Pb2Se2VO8Cl (space group P2_1), external pressure of 4 GPa
functional: PBEsol
remark: doubtful
directionally averaged hole effective mass (harmonic mean): 6.637 mₑ

beta-K2SO4-type Ba2SiO4, biaxial ε_∥ = +0.75%, (010) plane
functional: PBEsol
remark: doubtful
directionally averaged hole effective mass (harmonic mean): 3.070 mₑ

TaVO5 (space group P2_1/m), [100]–[010] shear strain: +6.75%
functional: PBEsol
remark: doubtful
directionally averaged hole effective mass (harmonic mean): 2.501 mₑ

Ba2SrTi3O9 (space group P4mm)
functional: r2SCAN
directionally averaged hole effective mass (harmonic mean): 1.255 mₑ